hexagonal Pd₅Pt intermetallic in P6̄2m, #189 by PET-OMat-S (machine-learned potential) → Hill shear modulus 37.36 GPa, Hill Young's modulus EH 104.7 GPa, single-crystal elastic constant C11 238.8 GPa, single-crystal elastic constant C12 165.5 GPa, single-crystal elastic constant C13 126.9 GPa, single-crystal elastic constant C33 263.4 GPa
rhombohedral C₃H₁₂InN in R3m, #160 by HSE06+D3(BJ) → calculated band gap Eg 5.7 eV
CaZn2Sn2 in I4/mmm by PET-OMat-S (machine-learned potential) → heat of formation -0.2 eV/atom
tetragonal Zn₅OTe₄ in I4̄, #82 by SevenNet-0 (machine-learned potential) → bulk elastic modulus 56 GPa